Crystal	Symmetry	Functional	Result
Si₁₆BC₁₄N	Pmm2, orthorhombic	r²SCAN	energy relative to competing phases 48 meV atom⁻¹; E_coh 6.31 eV per atom
SrPtIr2O6	Cmmm	r²SCAN	energy relative to competing phases 33 meV atom⁻¹; N(E_F) 0.53 per eV per atom
cinnabar HgTe	P3₁21, trigonal	r²SCAN+rVV10	energy relative to competing phases 11 meV atom⁻¹
HfTiO	Cmmm	r²SCAN	energy relative to competing phases 144 meV atom⁻¹; N(E_F) 0.54 per eV per atom